First-principles data

Within r²SCAN+SOC, Si substituting for V in VRh3 (space group Pm-3m) (1 in 8) (remark: doubtful: it includes the strain energy of another functional's geometry) is found to have a substitutional energy of -0.10 eV.
Within SevenNet-l3i5 (machine-learned potential), a substitutional Bi atom (Bi(Ge)) (site 1 of 2) in germanium (space group P4₃2₁2) (1/48 substitution) is found to have a substitutional energy of 0.62 eV.
A Cd-on-Hf substitution (Cd(Hf)) (14-fold site) in AlHf₃N (space group Cmcm) (1/18 substitution) was studied in rev-vdW-DF2 (remark: doubtful: it includes the strain energy of another functional's geometry), where its substitutional energy equals 2.69 eV.
Within OFR2, O substituting for N (site 3 of 4) in Hf6ZrN7 (space group C2/m) (1 in 21) (remark: doubtful: it includes the strain energy of another functional's geometry) is found to have a substitutional energy of -0.77 eV.
A Pd-on-Ni substitution (Pd(Ni)) (site 2 of 2) in Ni₃TiSi₈ (space group R-3m) (1/12 substitution) was studied in SevenNet-0 (machine-learned potential), where its substitutional energy equals 0.48 eV.
Within DFT (r2SCAN), a Zr-on-Y substitution (Zr(Y)) in Rh₄YCaGe₄ (space group P4/mmm) (1/4 substitution) is found to have a substitutional energy of 1.26 eV.
Within PET-OMat-S (machine-learned potential), a Cd-on-Au substitution (Cd(Au)) in antiperovskite rubidium auride oxide (space group Pm-3m) (1/7 substitution) is found to have a substitutional energy of 1.14 eV.
Mn substituting for Nb in NbS (space group P3m1) (1 in 18) was studied in DFT (PBEsol), where its substitutional energy equals 1.08 eV.
A Pt-on-Ir substitution (Pt(Ir)) in Al₆IrSi₂ (space group P31m) (1/6 substitution) was studied in WC (remark: doubtful: it includes the strain energy of another functional's geometry), where its substitutional energy equals -0.02 eV.
Zn substituting for Ga in BaMg2Ag2Ga2 (space group R-3m) (1 in 8) was studied in r²SCAN+D3(BJ), where its substitutional energy equals 0.46 eV.
Within DFT (LDA), a Cu-on-Ti substitution (Cu(Ti)) in titanium disulfide (space group P-3m1) (1/9 substitution) (remark: doubtful: it includes the strain energy of another functional's geometry) is found to have a substitutional energy of 5.29 eV.
A Cd-on-In substitution (Cd(In)) (10-fold site) in In₉Ir₂Ba (space group P6/mmm) (1/18 substitution) was studied in DFT (PBEsol), where its substitutional energy equals 0.01 eV.
Within DFT (r2SCAN), an As-on-S substitution (As(S)) (next to 3 Cd and 1 Mg) in CdMgSSe (space group P3m1) (1/8 substitution) is found to have a substitutional energy of 2.76 eV.
Within r²SCAN+rVV10, a Cu-on-Ir substitution (Cu(Ir)) in In₇Ir₃ (space group Im-3m) (1/12 substitution) (remark: doubtful: the k-mesh, or the interpolation on it, may be too coarse) is found to have a substitutional energy of -0.12 eV.
An Au-on-Ta substitution (Au(Ta)) (site 1 of 2) in 6R-tantalum disulfide (space group R3m) (1/8 substitution) was studied in PET-OMAD-S (machine-learned potential) (remark: doubtful: it includes the strain energy of another functional's geometry), where its substitutional energy equals 4.57 eV.
Within DFT (PBEsol), a Cd-on-Hg substitution (Cd(Hg)) in ordered Hg₀.₅Zn₀.₅S (space group P-4m2) (1/8 substitution) is found to have a substitutional energy of -0.89 eV.